Computed values

With HISS+SOC, we obtain for the (010) surface of La2OS2 (space group Cmc21) (15.3 Å film) an ionization potential of 5.6 eV.